At the r²SCAN+rVV10 shifted to the HSE06 gap level, CsKZnCl4 (space group P21/m) shows a refractive index extrapolated to infinite wavelength of 1.65, an optical permittivity ε_opt of 2.73, a RI at 589 nm of 1.67, a long-wavelength refractive-index anisotropy of 0.013, a Δn(589 nm) of 0.014 and an Abbe number Vd of 48.
According to r²SCAN shifted to the HSE06 gap, ZnCm2(SO4)2(TeO3)2 (space group P-1) has a refractive index extrapolated to infinite wavelength of 1.82, an optical permittivity ε_opt of 3.33, a RI at 589 nm of 1.85, a long-wavelength refractive-index anisotropy of 0.076, a Δn(589 nm) of 0.084 and an Abbe number Vd of 46.
At the r²SCAN+U shifted to the HSE06 gap level, Li3Fe2(PO4)2F2 (space group P-1) shows a refractive index extrapolated to infinite wavelength of 1.74, an optical permittivity ε_opt of 3.02, a RI at 589 nm of 1.87, a long-wavelength refractive-index anisotropy of 0.121, a Δn(589 nm) of 0.274 and a direct absorption onset at α = 1 μm⁻¹ of 2.13 eV.
At the r²SCAN+rVV10 shifted to the HSE06 gap level, C11H14ClN3O3S (space group P-1) shows a refractive index extrapolated to infinite wavelength of 1.90, an optical permittivity ε_opt of 3.61, a RI at 589 nm of 2.04, a long-wavelength refractive-index anisotropy of 0.622, a Δn(589 nm) of 0.869 and a direct absorption onset at α = 1 μm⁻¹ of 2.75 eV.